DFT results

MACE-MPA-0 (machine-learned potential) gives Y4In2O [P21/m] (-1% biaxial strain in the (001) plane) an E_strained − E_unstrained of 1.426 meV/atom and a mean biaxial stress (tension positive) of -0.866 GPa.

SevenNet-l3i5 (machine-learned potential) gives VAu [P4/mmm] (+3% uniaxial strain along [001]) an E_strained − E_unstrained of 3.336 meV/atom and an axial stress under uniaxial loading (tensile positive) of 2.475 GPa.

DFT-r2SCAN gives W10O29 [P2/m] (+2.4% shear strain between [001] and [010]) (remark: doubtful: the cells may differ in a second way, such as a distortion that only some of them made, so their differences needn't come from the stated change) an E_strained − E_unstrained of 0.711 meV/atom.

DFT-r2SCAN gives Ru₅Rh [C2/m] (-2.4% isotropic strain within the (001) plane) (remark: doubtful) an E_strained − E_unstrained of 32.95 meV/atom.

DFT-HSE06 gives CoSb2-type IrN₂ (-2.25% (100) biaxial strain, out-of-plane dimension fixed) (remark: doubtful: two programs disagree under PBEsol) an E_strained − E_unstrained of 33.14 meV/atom.

PET-OMat-S (machine-learned potential) gives UCo₄Sn [F-43m] (under uniaxial strain of +1.5% in the [111] direction, other dimensions fixed) an E_strained − E_unstrained of 2.292 meV/atom and an axial stress under uniaxial loading (tensile positive) of 3.429 GPa.

PET-OMAD-S (machine-learned potential) predicts that Ba₃Mg₆Pt₃Ag₂Au [Fmm2] (-1.5% isotropic strain within the (010) plane) has an E_strained − E_unstrained of 2.915 meV/atom and a mean biaxial stress (tension positive) of -1.292 GPa.

PET-OMat-S (machine-learned potential) gives Co₄Ni₃Ga [I4/mmm] (+0.5% isotropic strain within the (001) plane) an E_strained − E_unstrained of 0.413 meV/atom and a mean biaxial stress (tension positive) of 1.167 GPa.

PET-OMat-S+D3(BJ) (machine-learned potential) predicts that chalcopyrite AgGaSe2 [I-42d] (+1.12% shear strain between [001] and [110]) has an E_strained − E_unstrained of 0.188 meV/atom and a shear stress component of 0.216 GPa.

rVV10 gives C3H12AlN [R3m] (+3.6% biaxial strain in the (11-20) plane) an E_strained − E_unstrained of 0.195 meV/atom and a mean biaxial stress (tension positive) of 0.318 GPa.

MACE-MPA-0+D3(BJ) (machine-learned potential) predicts that Hg₂SO₄ [P2/c] (+1.2% isotropic strain within the (001) plane) has an E_strained − E_unstrained of 0.810 meV/atom and a mean biaxial stress (tension positive) of 0.639 GPa.

MACE-MPA-0 (machine-learned potential) predicts that YScTi₂V₂Ir₄ [C222] (-1.5% isotropic strain within the (001) plane) (remark: doubtful: it relaxed to a cell whose proportions differ from the given one's by over 8%) has an E_strained − E_unstrained of 5.093 meV/atom and a mean biaxial stress (tension positive) of -2.969 GPa.

r²SCAN+D3(BJ) predicts that C4H8N10O8 [P-1] (-0.8% biaxial strain in the (010) plane) has an E_strained − E_unstrained of 0.119 meV/atom and a mean biaxial stress (tension positive) of -0.244 GPa.

vdW-DF-cx predicts that TiNbN₂ [P4/mmm] (-0.8% isotropic strain within the (001) plane) (remark: doubtful) has an E_strained − E_unstrained of 3.237 meV/atom.

DFT-PBEsol gives In₃Ga₃NP₄As [P1] (+1.5% isotropic strain within the (010) plane) an E_strained − E_unstrained of 4.322 meV/atom and a mean biaxial stress (tension positive) of 2.148 GPa.

PET-OMat-S (machine-learned potential) predicts that chalcopyrite CdSnP2 [I-42d] (+2% biaxial strain in the (100) plane) has an E_strained − E_unstrained of 5.094 meV/atom and a mean biaxial stress (tension positive) of 1.492 GPa.

r²SCAN+rVV10+SOC gives ZrHfSe₂Te₂ [P2/m] (+3% uniaxial strain parallel to [100]) an E_strained − E_unstrained of 2.241 meV/atom and an axial stress under uniaxial loading (tensile positive) of 0.781 GPa.

PET-OMat-S (machine-learned potential) predicts that Sc₄Pd₂AgIn [R-3m] (+1% (11-20) biaxial strain, out-of-plane dimension fixed) has an E_strained − E_unstrained of 2.289 meV/atom and a mean biaxial stress (tension positive) of 1.815 GPa.

DFT-PBEsol gives Ni₂In₃ [P-3m1] (+1.2% uniaxial strain parallel to [0001]) (remark: doubtful) an E_strained − E_unstrained of 1.256 meV/atom.

DFT-r2SCAN predicts that Fr₉Bi₂Sb [Immm] (-2.25% isotropic strain within the (010) plane) has an E_strained − E_unstrained of 1.014 meV/atom and a mean biaxial stress (tension positive) of -0.131 GPa.

r²SCAN+D3(BJ) gives BeZnSeTe [Pmm2] (-3% isotropic strain within the (010) plane) an E_strained − E_unstrained of 18.28 meV/atom and a mean biaxial stress (tension positive) of -4.274 GPa.

rigid-ion Morse (force field) gives rock-salt CoO [Fm-3m] (-0.8% biaxial strain in the (110) plane) (remark: not the ground state) an E_strained − E_unstrained of 1.257 meV/atom and a mean biaxial stress (tension positive) of -2.662 GPa.

CHGNet 0.3.0 (machine-learned potential) gives CrWN2 [Cm] (-0.75% biaxial strain in the (001) plane) an E_strained − E_unstrained of 0.644 meV/atom and a mean biaxial stress (tension positive) of -1.340 GPa.

DFT (LDA) predicts that WFe2Ni [P4/mmm] (+1.6% biaxial strain in the (001) plane) (remark: doubtful) has an E_strained − E_unstrained of 6.600 meV/atom and a mean biaxial stress (tension positive) of 5.822 GPa.